DFT results

According to HSE06, a (11-20) film of ScYN<sub>2</sub> (about 8 Å thick) has an electron affinity of 1.56 eV.

At the PW91 level, a sheet of ZrSeTe in R3m, No. 160 (2 layers) shows an electron affinity of 5.31 eV.

At the GGA-PBEsol level, the (100) surface of MgZnF<sub>4</sub> in P-42<sub>1</sub>m, No. 113 (4.7 Å film) shows an electron affinity of 3.56 eV.

According to r²SCAN, the (11-20) surface of wurtzite MgO in P63mc (8.3 Å film) has an electron affinity of 2.10 eV. Measurements on MgO (Fm-3m) find an electron affinity of 1 eV.

According to HSE06, the (101) surface of bct carbon in I4/mmm, No. 139 (8.6 Å film, hydrogen-capped) has an electron affinity of 0.89 eV.

According to HSE06@PBE, the (110) surface of AlN in F-43m (7.7 Å film) has an electron affinity of 2.82 eV. In the lab, AlN (wurtzite, P63mc) shows an electron affinity of 1.9 eV (298 K).

At the GGA-PBE level, the (010) surface of In<sub>4</sub>NPAs<sub>2</sub> in Cm, No. 8 (4.1 Å film) shows an electron affinity of 3.76 eV.

According to AM05, the (010) surface of Ge2NPO in Cc (12.4 Å film) has an electron affinity of 4.14 eV.

At the LDA level, the (010) surface of AlGaAs<sub>2</sub> in Cm, No. 8 (7.9 Å film) shows an electron affinity of 4.05 eV.

According to GGA-PBE, the (001) surface of Ir<sub>2</sub>SbAsS<sub>2</sub> in P2<sub>1</sub>, No. 4 (5.9 Å film) has an electron affinity of 4.44 eV.

According to GGA-PBE, the (110) surface of beta-mercury(II) sulfide (14.6 Å film) has an electron affinity of 5.26 eV.

At the GGA-PBE level, the (11-20) surface of CdInAlO4 in R3m (5.0 Å film) shows an electron affinity of 4.69 eV.

At the LDA level, the (10-10) surface of wurtzite magnesium telluride (4.0 Å film) shows an electron affinity of 3.31 eV.

According to LDA, the (010) surface of Cd<sub>2</sub>ZnSeTe<sub>2</sub> in Imm2, No. 44 (4.4 Å film) has an electron affinity of 4.05 eV.

At the GGA-PBEsol level, the (100) surface of hafnium(IV) silicate (HfSiO<sub>4</sub>) in Pmn2<sub>1</sub>, No. 31 (4.5 Å film) shows an electron affinity of 3.48 eV.

At the HSE06@PBE level, a sheet of WMoSe<sub>4</sub> in Pmma, No. 51 (3 layers) shows an electron affinity of 3.64 eV.

According to LDA, a sheet of hexagonal gallium monotelluride in P6<sub>3</sub>/mmc, No. 194 (4 layers) has an electron affinity of 4.24 eV.

At the GGA-PBE level, the (11-20) surface of GaAlSbBi in R3m, No. 160 (9.0 Å film) shows an electron affinity of 3.84 eV.

According to r²SCAN, the (010) surface of NaNO2 in Imm2 (13.7 Å film) has an electron affinity of 4.29 eV.

At the GGA-PBEsol level, the (010) surface of GST225 (Ge<sub>2</sub>Sb<sub>2</sub>Te<sub>5</sub>) in Cm, No. 8 (12.0 Å film) shows an electron affinity of 4.16 eV.

According to rev-vdW-DF2, a sheet of CdCl2-type nickelous chloride in R-3m, No. 166 (4 layers) has an electron affinity of 5.79 eV.

According to HSE06@PBE, the (010) surface of LaAsTe in Pnma, No. 62 (8.3 Å film) has an electron affinity of 3.02 eV.

At the LDA level, a sheet of MgZnBr<sub>4</sub> in C2/m, No. 12 (1 layer) shows an electron affinity of 3.82 eV.

At the PBE+D3 level, the (11-20) surface of gallium sesquioxide (Ga<sub>2</sub>O<sub>3</sub>) in R-3, No. 148 (7.6 Å film) shows an electron affinity of 5.70 eV. In experiments on Ga2O3 (β), the electron affinity is 4 eV (bulk).